crystal; symmetry; functional; effective mass of electrons [mₑ]
BaIn2O4; No. 141; HISS+SOC; 0.33